Compound  System  Theory  Remark  Trap level Et − Ev (0/+1) [eV]  Trap depth Ec − Et (0/+1) [eV]
ferroelectric orthorhombic HfO2  point defect Ag_{Hf}  r2SCAN with HSE06 band edges  less sure for a partly filled d or f shell; the carriers may be the host's own; a charge may not be stable; the host's gap may be too narrow  0.72  5.37